crystal; space group; method; remark; elastic stiffness C46 [GPa]
monoclinic BaBi2F8; C2/m, no. 12; r²SCAN; elastically unstable; 6.0